| Formula | Symmetry | Theory | Remark | Result |
|---|---|---|---|---|
| triclinic copper(II) hexafluorotitanate | P-1 | DFT-HSE06 | the magnetic order is undecided | largest atomic moment 0.86 μB; magnetisation 0.00 T |
| ScMnSi2 | Pbam | DFT-r2SCAN | - | largest atomic moment 2.40 μB; magnetisation 0.00 T; size of the spin polarisation at Fermi level 0.00 %; lead of parallel spins over the best other order -59 meV per magnetic atom |
| GdGaGe | P3m1 | DFT-r2SCAN | - | largest atomic moment 7.08 μB; magnetisation 0.00 T; size of the spin polarisation at Fermi level 0.00 %; lead of parallel spins over the best other order -18 meV per magnetic atom |
| triclinic WZr15Pb16O48 | P1 | DFT-r2SCAN | - | largest atomic moment 0.78 μB; magnetisation 0.00 T; lead of parallel spins over the best other order -1 meV per magnetic atom |
| GdCu5Al7 | Imm2 | DFT-r2SCAN | - | largest atomic moment 7.12 μB; magnetisation 0.00 T; size of the spin polarisation at Fermi level 0.00 %; lead of parallel spins over the best other order -10 meV per magnetic atom |
| KNa2BaFeTi3Si4O18 | P1 | r2SCAN+U | - | largest atomic moment 3.91 μB; magnetisation 0.00 T; lead of parallel spins over the best other order -2 meV per magnetic atom |
| triclinic Hf15CuO32 | P1 | PBE0 | the magnetic order is undecided | largest atomic moment 1.07 μB; magnetisation 0.07 T |
| MgZr6O12 | R-3 | r2SCAN+rVV10 | - | largest atomic moment 0.12 μB; magnetisation 0.10 T; size of the spin polarisation at Fermi level 55 %; lead of parallel spins over the best other order 7 meV per magnetic atom |